Computed values

We ran r²SCAN+rVV10 on monoclinic Cs3NaS6Th2 (No. 12) and found that its formation energy is -1.96 eV per atom.
When hexagonal CGaMoTi (No. 187) is calculated with r2SCAN, the formation energy is -0.55 eV per atom.
We ran r²SCAN+rVV10 on Hf3Bi2Te2 (C2/m) and found that its formation energy is -0.51 eV per atom.
When hexagonal AlC2Ta4Zn (No. 187) is calculated with r2SCAN, the formation energy is -0.51 eV per atom.
When Zn3Ga7 (C2/m) is calculated with r2SCAN, the formation energy is 0.12 eV per atom.
When pyrochlore In2O7Pt2 is calculated with r2SCAN, the formation energy is -1.29 eV per atom.
We ran r2SCAN on rhombohedral Pt2ScSn2Zr (No. 160) and found that its formation energy is -1.12 eV per atom.
We ran r2SCAN on triclinic BrCsF3Sb (No. 2) and found that its formation energy is -2.38 eV per atom.
When orthorhombic Bi4SnSr3 (No. 31) is calculated with r²SCAN+rVV10, the formation energy is -0.69 eV per atom.
When orthorhombic Ag10LaSr (No. 47) is calculated with r2SCAN, the formation energy is -0.17 eV per atom.
When monoclinic Cl4Na2O2U (No. 12) is calculated with r²SCAN+rVV10, the formation energy is -2.37 eV per atom.
We ran r²SCAN+U on triclinic FFeO4Se (No. 2) and found that its formation energy is -1.34 eV per atom.